DFT results

zinc blende ZnS (space group F$\bar{4}$3m), S vacancy defect (Vac$_{S}$), overall spin moment 0 μB when the defect charge is +2, 1 μB when it is +1 by HISS (remark: one charge is never the lowest (negative U)) -> ΔQ (+2/+1) 6.90 amu^½ Å, maximum atomic displacement between charge states +2 and +1 0.42 Å
diffusion of Ta along a Σ9 (114)[1$\bar{1}$0] symmetrical tilt grain boundary in body-centred cubic Mo by DFT (PBEsol) (remark: the same calculation in r2SCAN missed its lab check) -> energy difference between substitutional Ta and the most stable state of Ta there 0.00 eV, relative stability of the Ta_Mo–V_Mo pair (energy above the most stable Ta state there) 1.51 eV, energy of the Ta interstitial/interstitialcy relative to the lowest-energy Ta configuration there 1.38 eV